Formula, Case, Theory, Remark, Initial-state O 1s binding energy relative to the average for oxygen in the defect-free film [eV], Defect-induced initial-state shift in the O 1s binding energy of the same atom [eV]
amorphous InGaZnO4 of low density (5.24 g/cm³), "O atom (bonded to 1 In, 1 Ga and 1 Zn; 3.61 Å from the defect) at an O vacancy (charge +2; the missing O was bonded to 2 In and 2 Zn; nearest metals Zn at 2.3 Å, Zn at 3.1 Å, In at 3.1 Å and In at 3.2 Å)", r2SCAN meta-GGA, "not checked against measurements; a learned potential made the glass; without the cell's charged background, about 0.2 eV higher per unit of positive charge; with the core hole its sign may differ", 0.30, -0.33